Calculated properties

We ran phonons alone in r²SCAN, at 300 K on Pt₂AgIn in I4/mmm and found that its mean free path of electrons at 300 K in r2SCAN is 29.6 nm.